Simulation summary

tetragonal Cd$_3$ZnS$_3$Se in P4/mmm, No. 123 by DFT-LDA => density of states within about 0.2 eV of the Fermi level 0.223 states/eV per atom